Calculated properties

CuCrO2 [P63/mmc], (10-10) surface
functional: r²SCAN+U
ionization potential: 5.22 eV

ZnMoN2 (0001) surface [P63/mmc]
functional: DFT (r2SCAN)
ionization potential: 4.17 eV

MgZr2O5 [C2/c], (310) surface
functional: DFT (r2SCAN)
ionization potential: 6.68 eV

Ta2Co2GaSb (110) surface [I-42d], spin polarization neglected
functional: r²SCAN+rVV10
ionization potential: 4.48 eV

6H-perovskite Ba3InRu2O9 (10-10) surface
functional: DFT (r2SCAN)
ionization potential: 4.13 eV

Cs2PbS3 (010) surface [C2/m]
functional: DFT (r2SCAN)
ionization potential: 5.33 eV

BaBiO2Cl (010) surface [Cmcm]
functional: DFT (r2SCAN)
ionization potential: 6.04 eV

Li2HgIn2S5 (010) surface [Cm]
functional: DFT (r2SCAN)
ionization potential: 5.96 eV

PtGe2O6 (130) surface [Pbcn]
functional: DFT (r2SCAN)
ionization potential: 7.07 eV

La2IrO6 (10-2) surface [P21/c]
functional: DFT (r2SCAN)
ionization potential: 6.05 eV

Rb2MgSnO4 (100) surface [I-4]
functional: DFT (r2SCAN)
ionization potential: 4.16 eV

Cu2CdSiS4 (001) surface [I-42m]
functional: r²SCAN+rVV10
ionization potential: 5.15 eV

Cu3MgGaGeO6 (100) surface [C2]
functional: DFT (r2SCAN)
ionization potential: 4.82 eV

Ca2GeO4 [Pnma], (100) surface
functional: DFT (r2SCAN)
ionization potential: 4.77 eV

LaCu7In6O14 (12-32) surface [R-3]
functional: DFT (r2SCAN)
ionization potential: 4.75 eV

GaSi4C4N (100) surface [C2]
functional: DFT (r2SCAN)
ionization potential: 5.21 eV

Ge2WN4 (0001) surface [P63/mmc]
functional: r²SCAN+rVV10
ionization potential: 5.21 eV

Y2MgNSe2F (201) surface [P-1]
functional: DFT (r2SCAN)
ionization potential: 5.11 eV

MgCd2ZnTe4 (114) surface [P-4m2]
functional: DFT (r2SCAN)
ionization potential: 5.63 eV

Ca9Ge2S8 (010) surface [Cm]
functional: DFT (r2SCAN)
ionization potential: 3.29 eV

CdGa2SiP4 (110) surface [Pmn21]
functional: r²SCAN+rVV10
ionization potential: 5.51 eV

CaAl2O4 [P21/m], (201) surface
functional: DFT (r2SCAN)
ionization potential: 5.53 eV

Bi2SeS2 [P321], (0001) surface
functional: r²SCAN+rVV10
ionization potential: 6.36 eV

CsCu3O2 (0001) surface [P-3m1]
functional: DFT (r2SCAN)
ionization potential: 2.10 eV